Computed values

Crystal; Space group; System; Theory; Remark; Result
InAlP2; P-4m2; cobalt interstitial; r²SCAN; a lower state may be missing; "number of unpaired electrons (q = +2) 3; number of unpaired electrons (q = +1) 2; number of unpaired electrons (q = 0) 1; number of unpaired electrons (q = -1) 0.0; on-site magnetic moment of Co in the +2 charge state, integrated over the PAW sphere 2.10 μB; on-site magnetic moment of Co in the +1 charge state, integrated over the PAW sphere 1.74 μB"
(0001) face of bare titanium; -; ordered monolayer of the carboxylic acid C13H26O2 (R-COOH → RCOO* + ½ H2, R = dodecyl), 5.39 molecules/nm², 2 per cell; rev-vdW-DF2; "this kind of calculation missed its lab check; r2SCAN+rVV10's magnetism here may be an artefact; a carboxylate has bent over, and binds through its carbon too; without spin, though the layer may be magnetic"; monolayer thickness (top atom of the uncoated surface to top atom of the molecules, excluding H) 15.3 Å
Ge (Fd-3m) with V on 1.56% of the Ge sites (6.8×10²⁰ cm⁻³); -; periodic array of neutral dopants, at the undoped r2SCAN lattice, no spin-orbit coupling, conduction band edge taken at L; r²SCAN; not checked against measurements; "dopant-induced VB edge shift (host-core reference) -0.106 eV; spectral weight P_Km(k) of the valence band edge state 81 %; V-projected weight of the valence-band edge 9.9 %; VB edge exchange splitting (minority spin minus majority spin) 0.124 eV; CBM energy of the doped crystal relative to the pristine CBM, after alignment at the host cores 0.090 eV; spectral weight retained by the conduction band edge 87 %"
HfO2; Pca21; F on O's site next to F on O's site, charge +1, spin 1/2, on the O site with 3 Hf at a mean 2.10 Å and the O site with 3 Hf at a mean 2.10 Å, about C1 symmetry; r2SCAN on HSE06 geometries; "this charge is never the stable one; the electron may be partly the host's own"; "total net spin on fluorine atoms 0.08 electrons; total net spin on hafnium atoms 0.62 electrons; total net spin on oxygen atoms 0.30 electrons"